DFT results

Within HSE06 hybrid DFT, TlHBr2 (100) in I4/mcm (14.7-Å-thick slab) is found to have a slab thickness d between the centres of the outermost atoms of 14.60 angstrom and a minimum nearest-neighbour distance of 1.467 angstrom. Within r2SCAN meta-GGA, a substitutional Zr impurity at the Sn site in rock-salt SnTe in Fm-3m (substitution level 1/16) (remark: doubtful: the run may have ended in a false, metastable or unconverged electronic or spin state) is found to have an energy of substitution of -0.13 eV.